First-principles data

compound & case & functional & remark & In 3d initial-state CLS vs. defect-free bulk [eV] \\
\hline
zinc-blende InP & native P interstitial (P$_\text{i}$), charge +3, atom: In with 4 P at 2.54 to 2.83 Å, 5.2 Å from the defect & r2SCAN ΔSCF & such values missed their lab check, which had only other elements; one k-point can split like atoms by about 0.3 eV & 0.87 \\